First-principles data

ωB97M-V//r2SCAN+rVV10 predicts that the reaction Al(hfac)2* + F* + Hhfac(g) → Al(hfac)3* + HF(g) at a top Al atom (originally bonded to 6 F) on six-coordinate site of α-AlF3(01-12) (1.92 nm² surface cell) (remark: not checked against measurements; a state may be metastable) has a ΔE of ligand uptake of 1.44 eV.

HSE06-D3(BJ)//r2SCAN+rVV10 gives the reaction Sn(C2H5)* + F* + C2H6(g) → Sn(C2H5)2* + HF(g) at a top Sn atom (originally bonded to 6 F) on SnF4(001) (1.65 nm² surface cell) (remark: not checked against measurements; a state may be metastable) a ΔE of ligand uptake of 1.78 eV.

RPBE//r2SCAN+rVV10 gives the reaction Zr(OCH3)* + F* + Si(CH3)3(OCH3)(g) → Zr(OCH3)2* + SiF(CH3)3(g) at a top Zr atom (originally bonded to 6 F; already out on the surface, 6.4 Å from its lattice site) on fluorinated monoclinic ZrO2(-111), with 18.0 F per nm² (in a rebuilt form of the surface, 1.33 nm² cell) (remark: not checked against measurements; includes a rearrangement of the surface; the surface has many rebuilt forms, and lower ones may exist; the surface is metastable, as it has a lower form) a ΔE of ligand uptake of -0.05 eV.

r2SCAN+rVV10 predicts that the reaction HfH3* + F* + SiH4(g) → HfH4* + SiH3F(g) at a top Hf atom (originally bonded to 6 F) on HfF4(-111) (1.78 nm² surface cell) (remark: not checked against measurements) has a ΔE of ligand uptake of 1.03 eV.

rev-vdW-DF2//r2SCAN+rVV10 gives the reaction Zr(THF)* + THF(g) → Zr(THF)2* at the added Zr atom (originally bonded to 6 F) on β-ZrF4(100) carrying one extra ZrF4 formula unit (1.54 nm² surface cell) (remark: not checked against measurements; a state may be metastable) a ΔE of ligand uptake of -1.15 eV.

ωB97M-V//r2SCAN+rVV10 predicts that the reaction HfBr3* + F* + HBr(g) → HfBr4* + HF(g) at a top Hf atom (originally bonded to 6 F) on a-HfOF2 (1.39 nm² surface cell) (remark: not checked against measurements; a state may be metastable; one site of one small amorphous model) has a ΔE of ligand uptake of 0.57 eV.

rev-vdW-DF2//r2SCAN+rVV10 predicts that the reaction Al(OCH3)2* + CH3OH(g) → Al(OCH3)3* + H* (on O) at a top Al atom (originally bonded to 3 O) on clean α-Al2O3(0001) surface (1.37 nm² surface cell) (remark: not checked against measurements) has a ΔE of ligand uptake of -3.13 eV.

RPBE//r2SCAN+rVV10 gives the reaction ScI2* + F* + HI(g) → ScI3* + HF(g) at a top Sc atom (originally bonded to 6 F) on ScF3(100) (6-fold coordinated site) (1.62 nm² surface cell) (remark: not checked against measurements; a state may be metastable) a ΔE of ligand uptake of 1.66 eV.